Calculated properties

## Al₃P₂As [P3m1]
PBEsol+D3(BJ) results
K_0: 86 GPa

## ScTlGe [F4̄3m]
PBE results
lowest optical-branch frequency at the BZ center (negative for an imaginary mode): 91.57 cm^-1

## CeYCo4Si4 [C2/m], +2% biaxial strain in the (001) plane
PET-OMat-S (machine-learned potential) results
strain energy: 9.505 meV/atom
avg. in-plane stress (+ = tension): 4.924 GPa

## β-germanium nitride [P6₃/m]
PBEsol results
m_h* (harmonic average over directions): 5.099 m_0